{"compound": "OH-terminated amorphous HfO2 (6.7 OH nm⁻²)", "system": "reaction O-H* + HfCp(OMe)3 → O-Hf(OMe)3* + CpH (HfCp(OMe)3 = (cyclopentadienyl)trimethoxohafnium) at a full inhibitor layer of aniline (bound by aniline + OH* → C6H6N* + H2O; 4.2 per nm²), 1.19 nm² surface unit cell, gas-phase pressure of 10 Pa", "method": "transition-state theory on optB88-vdW//r2SCAN+rVV10", "remark": "not checked against measurements; from a constrained structure, not a true saddle; one patch of a glass that a learned potential made; with estimated vibrations", "log10 of the rate constant of the reaction from the adsorbed state in s⁻¹ (250 °C)": -25.5}